DFT results

Calculations on indium orthoniobate (space group Cmmm) with PBE yield a directional harmonic mean hole mass ⟨1/m$_{h}$*⟩⁻¹ of 2.047 m_0.

With PBEsol, we obtain for In$_{3}$GaAl$_{2}$N$_{6}$ (space group Cm) (-1.2% biaxial strain in the (001) plane) a largest In–ligand distance in the first coordination shell of 2.198 Å and an out-of-plane strain normal to (001) of 1.002 %.

Calculations on K$_{5}$AgSe$_{3}$ (space group P$\bar{6}$2m) (+0.75% biaxial strain in the (0001) plane) with PBEsol (remark: doubtful) yield an average high-frequency dielectric constant of 4.338 and an isotropically averaged refractive index n(λ → ∞) of 2.083.

With PBE, we obtain for K$_{2}$TaNbO$_{6}$ (space group R3m) (+2.25% biaxial strain in the (0001) plane) a strain energy per atom of 10.29 meV atom⁻¹ and a mean in-plane normal stress in the tension-positive convention of 5.526 GPa.

Calculations on CuSb4 (space group Ccce) with TPSS (remark: doubtful) yield a density of states N(E) averaged over approximately E$_{F}$ ± 0.2 eV of 0.432 states/eV per atom.

Calculations on Ni$_{2}$MoWSi$_{8}$ (space group C222) with PW91 yield a computed band gap of 0.00 eV.

Calculations on Si$_{2}$CN$_{4}$ (space group Aea2) (+1% biaxial strain in the (001) plane) with PBEsol yield a computed band gap of 4.17 eV.

Calculations on Li$_{2}$TaNbO$_{6}$ (space group R$\bar{3}$) (+1.5% biaxial strain in the (0001) plane) with PBE0@PBE yield a computed band gap of 5.44 eV.

Calculations on hexagonal ordered ReS1.5Se0.5 (space group P-6m2, #187) with PBE+D3(BJ) yield a density of states N(E) averaged over approximately E$_{F}$ ± 0.4 eV of 0.750 states/eV per atom.

Calculations on KLaZr2O6 (space group I-42m) (+3% biaxial strain in the (100) plane) with PBEsol yield a directional harmonic mean hole mass ⟨1/m$_{h}$*⟩⁻¹ of 1.329 m_0, a strain energy per atom of 20.76 meV atom⁻¹ and a mean in-plane normal stress in the tension-positive convention of 7.865 GPa.

With RPBE, we obtain for RuCo (space group Pm) a magnetic moment per atom of 0.46 Bohr magnetons per atom.

With PBE, we obtain for Sr$_{2}$MnGa$_{3}$As$_{4}$ (space group P2/m) a volume per atom of 25.2 Å³ per atom.